| Formula | Symmetry | Functional | Average volume per atom [Å³/atom] |
|---|---|---|---|
| C₁₂H₈CdN₁₀S₂ | Aea2, #41 | r2SCAN+rVV10 | 12 |
| AlCo₄Ti₅ | P4/mmm, #123 | DFT (r2SCAN) | 14 |